Simulation summary

[DFT-PBEsol] Hf2Mn3Ga (P63/mmc): ΔEf = -0.38 eV atom⁻¹
[MACE-MPA-0 (machine-learned potential)] SrCuIn3 intermetallic (I4mm): ΔEf = -0.30 eV atom⁻¹
[DFT-HSE06] HfZr2Ta3N6 (P3m1), Ru substituting for Ta (site 1 of 3), 1 in 12: D(E) averaged from about 0.4 eV below to about 0.4 eV above EF = 0.232 states/eV per atom
[BLYP] Cs3H2F (001) surface (Immm), 19.6 Å thick film: surface energy = 0.20 J/m^2
[DFT-r2SCAN] Sn2GeSi11 (Cm), Pb on the Sn site (Pb_Sn) (site 1 of 2), 1 out of 6: ΔE_sub = 0.73 eV
[DFT-PBEsol] CoInAgCu2 intermetallic (Cmcm): ΔEf = 0.15 eV atom⁻¹
[DFT-PBEsol] Sc4Zn3Al (R-3m), (11-20) surface, 11.7 Å film: surface energy = 1.49 J/m^2
[DFT-r2SCAN] WPt6Ag intermetallic (P4/mmm): a-axis length = 3.983 Å, length of lattice vector c = 7.785 Å
[r2SCAN+rVV10] ordered Sn0.4Si0.2Ge0.4 (010) surface (C2/m), 5.7 Å thick film: vacuum work function = 4.38 eV
[DFT-PBEsol] lanthanum copper sulfide LaCuS2 (R-3m): photon energy at which the absorption coefficient reaches 10 μm⁻¹ = 2.528 eV, reflectance R at λ = 589 nm = 22.84 %, 589 nm refractive index = 2.831, optical constant k at λ = 589 nm = 0.001, 193 nm refractive index = 1.786, optical constant k at λ = 193 nm = 1.827
[DFT-r2SCAN] Zr4AuC2As (P-6m2), Hf substituting for Zr (site 2 of 2), 1 in 16: D(E) averaged from about 0.4 eV below to about 0.4 eV above EF = 0.476 states/eV per atom
[DFT-HSE06] SmNi2B2C (100) surface (I4/mmm), 7.2 Å thick film: total magnetic moment per atom = 0.94 μB/atom
[MS-PBEl] lanthanum gold oxide LaAuO (P4/nmm), (101) facet, 7.0 Å thick film (remark: doubtful: it includes the strain energy of another functional's geometry): surface energy = 0.51 J/m^2
[AM05] MnNi3 intermetallic (P63/mmc), (0001) facet, 4.0 Å thick film (remark: doubtful): D(E) averaged from about 0.2 eV below to about 0.2 eV above EF = 1.242 states/eV per atom, spin polarization near the Fermi level = -57.16 %
[DFT-HSE06] ordered SrCuInSe1.5S1.5 (Cm): calculated electronic band gap = 1.26 eV
[HSE03] Ba2GeO2Te2 (010) surface (P21/m), 9.6 Å thick film: ionization energy = 5.24 eV